Calculated properties

r²SCAN run on cubic ordered Mg0.25Zn0.75Se (space group P-43m, no. 215), vanadium-for-Zn substitution, chemically ordered alloy finished: QTAIM charge of the V atom with the defect in the +1 charge state = 1.43 e, QTAIM charge of the V atom with the defect in the 0 charge state = 1.24 e
r²SCAN run on rutile MgF2, vanadium-for-Mg substitution finished: QTAIM charge of the V atom with the defect in the +2 charge state = 2.45 e, QTAIM charge of the V atom with the defect in the +1 charge state = 2.13 e, QTAIM charge of the V atom with the defect in the 0 charge state = 1.61 e